First-principles data

V2Ir (Fd-3m), on the lattice of Cr2Ir by HSE → average DOS within approximately ±0.2 eV of the Fermi level 0.338 states/eV per atom